Simulation summary

compound & symmetry & case & method & result \\
\hline
Ni3Ag6Sb2 & C2/m & - & GGA-PBEsol & density 10.10 g/cm³; mean distance to the nearest neighbour 2.702 Å; lattice constant a 8.589 Å; lattice constant b 4.018 Å; lattice constant c 10.67 Å; β of the conventional cell 107.7 ° \\
Ga$_4$Rh$_5$Ti(101) surface & P4/mmm & slab thickness = 11.5 Å & r2SCAN meta-GGA & work function 4.22 eV \\
InSc$_2$YN$_4$(110) surface & Imma & slab thickness = 4.6 Å & HSE06 hybrid DFT & ionization energy 4.10 eV \\
Pd$_4$W & - & thin (001)-oriented layer, approximately 8 Å thick, with Ni on the outermost Pd sites & GGA-PBEsol & mean distance to the nearest neighbour 2.484 Å; height between the outermost atoms 5.267 Å; distance from a replaced site to the nearest atom of the rest of the film 2.453 Å \\
tetragonal InAgS$_2$ & - & germanium-on-indium substitution ($\mathrm{Ge_{In}}$), on 1 of 8 sublattice sites & r2SCAN+D3(BJ) & substitution energy 1.90 eV \\
Sn$_2$Co$_3$Se$_2$ & R-3m & - & r2SCAN meta-GGA & density of states within about 0.4 eV of the Fermi level 0.496 states/eV per atom; spin polarisation near the Fermi level -31.79 %; largest spin moment on one atom 1.239 μB \\
In$_5$YLa$_4$(110) surface & P4/mmm & slab thickness = 10.8 Å & r2SCAN meta-GGA & work function 2.96 eV \\
Au$_2$NiLa$_2$ & C2/m & - & TASK & theoretical band gap 0.00 eV \\